Computed values

Q: What does r2SCAN meta-GGA give for Bi14CrO24 [P1]?
A: The net magnetic moment μ is 0.00 μB/atom.

Q: What does r²SCAN+U give for V3MoO6 [R3]?
A: The net magnetic moment μ is 0.00 μB/atom.

Task: estimate the r²SCAN+rVV10 result for Cu2MnTe3 [P21/m].
Answer: net magnetic moment μ 0.59 μB/atom

Task: estimate the r²SCAN+rVV10 result for BiO6SbW [C2].
Answer: net magnetic moment μ 0.00 μB/atom

Task: estimate the r2SCAN meta-GGA result for Be35Se36W [P3m1].
Answer: net magnetic moment μ 0.06 μB/atom

Task: estimate the r2SCAN meta-GGA result for Ba3Cl2Ho2O5 [I4/mmm] (remark: 4f moments left out).
Answer: net magnetic moment μ 0.00 μB/atom

Q: What does r²SCAN+rVV10 give for monoclinic Ni3Se4?
A: The net magnetic moment μ is 0.06 μB/atom.

Task: estimate the HSE06 hybrid DFT result for CuInSSe [Cc].
Answer: net magnetic moment μ 0.00 μB/atom

Task: estimate the r2SCAN meta-GGA result for BCCoZr [P4/nmm] (remark: the magnetic order is undecided).
Answer: net magnetic moment μ 0.03 μB/atom

Task: estimate the r2SCAN meta-GGA result for Bi4RhGe5O18 [Pm].
Answer: net magnetic moment μ 0.11 μB/atom

Task: estimate the r2SCAN meta-GGA result for Ca2Pd2Pt2P3 [I-4m2].
Answer: net magnetic moment μ 0.00 μB/atom

Q: What does r2SCAN meta-GGA give for Ti2TaSi6 [C222]?
A: The net magnetic moment μ is 0.00 μB/atom.

Q: What does r2SCAN meta-GGA give for Cr3Si4 [I4/mmm]?
A: The net magnetic moment μ is 0.00 μB/atom.

Task: estimate the r²SCAN+rVV10 result for Gd2Sb [I4/mmm].
Answer: net magnetic moment μ 5.35 μB/atom

Task: estimate the r²SCANh result for Nb2O4Sr [Pbcm].
Answer: net magnetic moment μ 0.00 μB/atom

Task: estimate the r2SCAN meta-GGA result for Pt5Si12Sr [C2/m].
Answer: net magnetic moment μ 0.00 μB/atom

Q: What does r²SCAN+D4 give for Bi4Pt3Te2 [C2/m]?
A: The net magnetic moment μ is 0.00 μB/atom.

Task: estimate the r²SCAN+rVV10 result for CCePRu2 [Cmcm] (remark: the magnetic order is undecided).
Answer: net magnetic moment μ 0.00 μB/atom

Q: What does r2SCAN meta-GGA give for CuPd4Sb [Cmmm]?
A: The net magnetic moment μ is 0.00 μB/atom.

Task: estimate the r2SCAN meta-GGA result for Co3Mn2Si [Cmmm].
Answer: net magnetic moment μ 1.52 μB/atom

Task: estimate the r²SCAN+rVV10 result for Cu2NiZn5 [P4/mmm].
Answer: net magnetic moment μ 0.00 μB/atom

Q: What does r2SCAN meta-GGA give for Y5Ag2Si2 [Cmce]?
A: The net magnetic moment μ is 0.00 μB/atom.

Task: estimate the r2SCAN meta-GGA result for C5MgTh8 [C2/m].
Answer: net magnetic moment μ 0.00 μB/atom

Task: estimate the HSE06 hybrid DFT result for CaO8V3 [C2/m] (remark: the magnetic order is undecided).
Answer: net magnetic moment μ 0.08 μB/atom

Q: What does HSE06 hybrid DFT give for GeMgO6Te [P312]?
A: The net magnetic moment μ is 0.00 μB/atom.

Q: What does r2SCAN meta-GGA give for Ca7O16ReZr4 [P1] (remark: the magnetic order is undecided)?
A: The net magnetic moment μ is 0.11 μB/atom.

Task: estimate the r²SCAN+rVV10 result for Mg4SSe3 [R3m].
Answer: net magnetic moment μ 0.00 μB/atom

Q: What does r²SCAN+rVV10 give for I8Mg3Na2 [R-3m]?
A: The net magnetic moment μ is 0.00 μB/atom.

Task: estimate the r2SCAN meta-GGA result for B4TcV3 [Pmm2].
Answer: net magnetic moment μ 0.00 μB/atom

Task: estimate the r2SCAN meta-GGA result for Ni2W [Immm].
Answer: net magnetic moment μ 0.00 μB/atom

Task: estimate the r²SCAN+rVV10 result for Bi2PtSr3 [Pnma].
Answer: net magnetic moment μ 0.00 μB/atom

Q: What does r2SCAN meta-GGA give for Pt3SmZn2 [P6/mmm] (remark: 4f moments left out)?
A: The net magnetic moment μ is 0.00 μB/atom.